Computed values

Task: estimate the HSE06 result for a Li atom occupying a Ga lattice site adjacent to the Li interstitial in hexagonal GaN (charge 0, spin 1/2, about Cs symmetry, nucleus: Ga with 4 N at 1.91 to 1.97 Å and 1 Li at 2.62 Å, 1.97 Å from the atom with the most spin, mean of 2 alike) (remark: the isotropic part lacks core polarization).
Answer: gallium-69 hyperfine parameter along the principal axis of weakest coupling -89.6 MHz, ⁶⁹Ga A-tensor eigenvalue of intermediate magnitude -94.5 MHz and largest-magnitude principal value of the ⁶⁹Ga hyperfine tensor -95.7 MHz

Task: estimate the r2SCAN+rVV10 result for an F atom (bonded to C, and to Hf of the surface) of intact adsorbed hexafluoroacetylacetone (enol) on pristine monoclinic HfO2(001) (coverage 0.95 per nm²) (remark: the surface is metastable, as it has a lower form; at best metastable, as a reacted form is lower; a bond of the surface opens).
Answer: r(F-C) 1.43 Å, F–Hf bond length to the surface 2.37 Å and height along the surface normal, measured from the adsorbate-free slab's topmost heavy atom 1.0 Å

Task: estimate the r2SCAN+rVV10 on r2SCAN geometries result for tungsten interstitial in amorphous Al3O3N (charge +1, Fermi level at mid-gap, mean over cells' lowest sites) (remark: not checked against measurements; a learned potential made the glass).
Answer: solution energy referenced to bulk W 4.65 eV and solution energy relative to a free tungsten atom -3.70 eV

Task: estimate the r2SCAN result for an Al atom occupying a Si lattice site adjacent to the Li interstitial in α-quartz SiO2 (P3221, trigonal) (charge 0).
Answer: average Bader charge of 2 Si atoms 3.7 Å from the defect center 3.22 e, q_Bader(Si) for one atom 3.9 Å from the defect center 3.22 e and q_Bader(Si) for one atom 4.0 Å from the defect center 3.23 e

Task: estimate the HSE06 ΔSCF on r2SCAN geometries result for Ge on Al's site next to S on N's site in wurtzite AlN (P63mc) (charge 0, atom: Al with 3 N at 1.85 to 1.86 Å and 1 S at 2.25 Å, 2.2 Å from the defect) (remark: such values missed their lab check, which had only other elements).
Answer: Al 2p core-level shift relative to the perfect crystal 0.28 eV

Task: estimate the HSE06-D3(BJ)//r2SCAN+rVV10 result for the etch step (*Si)2(*SiH)SiF + HF(g) + H2O(g) → (*Si)2SiF2 + *SiH2 + H2O(g) (HF breaking the Si-Si dimer bond, with H2O as the proton's relay; doped with As; As in place of a subsurface Si, two bonds from the site) on H-Si(100) surface (2×1, 1 H on each dimer atom) (1.18 nm² cell) (remark: not checked against measurements; a state is metallic, and so sensitive to the k-mesh; its electronic state is in doubt).
Answer: co-adsorption energy of the two reactant molecules (negative if bound) -0.85 eV

Task: estimate the DD-r2SCAN result for a C atom occupying an O lattice site in cassiterite (SnO2) (net spin 0 μB at charge +4 and 1 μB at charge +3, in a metastable form at charge +4 and +3) (remark: it has rearranged away from the named sites; one charge is never the lowest (negative U); the same atoms are lower as another defect; an unsure charge correction; from an extrapolated curve; such values missed their lab check).
Answer: energy released on relaxing charge state +3 from the equilibrium geometry of charge state +4 to its own 1.37 eV and S (q = +3, from the q = +4 geometry) 37

Task: estimate the PBEsol ΔSCF on r2SCAN+rVV10 geometries result for an N atom (in C12H30N4W; bonded to 2 C and W) of reacted W(NtBu)2(NMe2)2 (split into C10H24N3W (on N and Ta) and C2H6N (on Ta)) on clean c-TaN(100) with a distorted structure (coverage 0.65 per nm²) (remark: not checked against measurements; the thin slab distorts; the surface is metastable, as it has a lower form; the slab is probably too thin, so it may be 0.4 eV off; other products may be lower; the hole is probably overscreened in this small cell).
Answer: core-level N 1s binding-energy shift (relative to N bonded to 2 C and W in gaseous W(NtBu)2(NMe2)2, after adding the adsorbate-free surface's work function) -1.07 eV

Q: What does HSE06 on r2SCAN geometries give for an O atom (bonded to 3 Ga and 1 Zn; to 2 Ga and 1 Zn without the defect; 3.96 Å from the defect) at interstitial H (charge +1; as a hydroxyl; nearest metals Zn at 2.4 Å, Ga at 2.4 Å, Ga at 2.6 Å, Zn at 2.6 Å and Ga at 2.8 Å) in a-GaZnO (Ga:Zn = 2:1) (remark: such values missed their lab check; a learned potential made the glass; includes a lasting rearrangement of the glass)?
A: The ¹⁷O QCC (C_Q) is -2.71 MHz.

Q: What does rev-vdW-DF2 give for an atomic O overlayer on IrSi(011) with Si termination (axes b < a < c, 10.2 O atoms/nm²) (remark: this method missed its lab check on pure metals; the layer reconstructs the surface, and other reconstructions may be lower)?
A: The per-O average adsorption energy relative to gaseous H2O minus gaseous H2, negative if exothermic is -0.63 eV.

Q: What does optB88-vdW//rev-vdW-DF2 give for the bond-breaking step that turns adsorbed Hf(NH3)Br into adsorbed Hf(NH2)Br plus hydrogen adatom on Hf/N-terminated HfN(100) (remark: this method puts whole depositions too far uphill)?
A: The ΔrE for separately adsorbed species is -1.93 eV.

Q: What does ωB97M-V/SMD//B3LYP-D4 give for hydrolysis of the Zn–S bond in the ZnS cluster model Zn(OH)(H2O)2-SH by H2O in aqueous solution (3 further explicit waters, in pure water, hydrolysis) (remark: this method missed its lab check; includes the metal's uptake of water; the metal may hold too few waters)?
A: The ΔG of the reactant complex vs. separated reactants (25 °C) is -7.1 kJ mol⁻¹, the Gibbs free energy of the transition state (Zn–O formation, Zn–S cleavage) relative to the separated reactants at 25 °C is 55.5 kJ mol⁻¹ and the G(product complex) − G(separated reactants) at 25 °C is 47.6 kJ mol⁻¹.